amorphous InGaZnO4 of low density (5.24 g/cm³), Ga atom (neighbours O at 1.86, 1.89 and 1.91 Å; H at 1.63 Å; nearest metal Zn at 2.69 Å; 1.63 Å from the defect) at an O vacancy holding one H (charge -1; as H on metal; the missing O was bonded to 1 In, 1 Ga and 1 Zn; nearest metals In at 1.5 Å, Ga at 1.7 Å, Zn at 1.9 Å, Zn at 3.4 Å and Zn at 3.4 Å)
functional: r²SCAN
remark: such values missed their lab check; a learned potential made the glass; metals trap two of the electrons, and in HSE06 such forms are almost never as stable as charge +1
quadrupole coupling C_Q of ⁷¹Ga: 31.0 MHz
field-gradient asymmetry η: 0.32